First-principles data

Compound & Space group & System & Functional & Remark & Apparent carrier density 1/(e·abs(⟨RH⟩)) at 295 K [×10²² cm⁻³] & Hall mobility at 295 K normalized to a 1 nm mean free path [cm² V⁻¹ s⁻¹] \\
\hline
Li2Ni12P7 & P-6 & r2SCAN structure & HSE06 + Boltzmann transport with a constant mean free path & the same calculation in r2SCAN missed its lab check; so anisotropic that a polycrystal's value can lie far from the mean & 2.64 & 1.18 \\